Calculations on PdBa (Pm-3m, no. 221) with DFT-r2SCAN yield a formation energy of -0.5 eV per atom.
With r2SCAN+rVV10, we obtain for CrScMnO8 (Pmmn, no. 59) a formation energy of -2.0 eV per atom.
With r2SCAN+rVV10, we obtain for ZrCuAgTe3 (C2/m, no. 12) a volume of 27 Å³ per atom.
Calculations on ScBaKPoO6 (R-3m, no. 166) with DFT-r2SCAN yield a formation energy of -2.2 eV per atom.